DFT results

Crystal	Space group	Case	Functional	Ionization potential (IP) [eV]
4H-SiC(101̄0) surface	-	10.7 Å film, hydrogen-capped	r2SCAN	5.17
trigonal Ga₂AlPAs₂(112̄0) surface	P3m1	6.0 Å film	HSE06@PBE	5.68
Ge₂TeSe	-	2D form	HSE06	4.64
AlBP₂	-	aluminum-site silicon (Si_Al) in a sheet, 1 in 8	PBE	3.74
Bi₅SbSe₉	-	2D form	optB88-vdW	6.00
hexagonal Na₃LiS₄(112̄0) surface	P6̄m2	8.6 Å film	PBEsol	4.14
monoclinic HfZrO₄(010) surface	Pc	5.1 Å film	PBEsol	7.07
monoclinic As₂Se₃	C2/m	2D form, 3 layers	PBE+rVV10L	5.16
monoclinic SiGe(110) surface	C2/c	9.9 Å film, hydrogen-capped	r2SCAN	4.92
tetragonal BaSnF₄	P4/nmm	2D form, 2 layers	PBE+D3(BJ)	5.56
tetragonal Ca₃CdO₄(110) surface	P4/mmm	11.9 Å film	HSE06	4.90
monoclinic AlB₂N₃(010) surface	Cm	6.6 Å film	HSE06@PBE	5.90